According to DD-PBE0, fluorine interstitial (F_i) in a-In-Ga-Zn-O with In:Ga:Zn = 5:1:3 (site of a threefold-coordinated fluoride anion at charge -1, F bound to In at 2.16 and 2.23 Å and Zn at 2.30 Å, EF at the bottom of the conduction band, ½F2 reference) (remark: a learned potential made the glass; not checked against measurements; one site in one model) has an energy required to form the defect in charge state -1 of -3.48 eV. At the DD-PBE0 level, substitutional F at the O site in amorphous InGaZnO4 (site-averaged, EF at the CBM, relative to ½F2 and ½O2) (remark: a learned potential made the glass; not checked against measurements; some sites trap no further electrons; some of its traps are shallow in r2SCAN, and may ionise in a larger cell) shows an energy required to form the defect in charge state -1 of 0.37 eV. At the DD-PBE0 level, the F-for-O substitution in amorphous Ga-Zn oxide with 1 Ga to every 2 Zn (O site, original bond lengths 1.92 Å (Ga) and 1.96, 1.99, 2.09 Å (Zn), Fermi energy at the CBM, relative to ½F2 and ½O2) (remark: a learned potential made the glass; not checked against measurements; one site in one model; the ion has left its site, so it's more like an interstitial near a neutral vacancy; includes a lasting rearrangement of the glass) shows an energy required to form the defect in charge state -1 of -0.95 eV. At the r2SCAN level, the neutral Hf vacancy in hafnium diboride [P6/mmm] (remark: not checked against measurements; may not be converged with the cell's size) shows a formation energy relative to bulk Hf of 4.62 eV.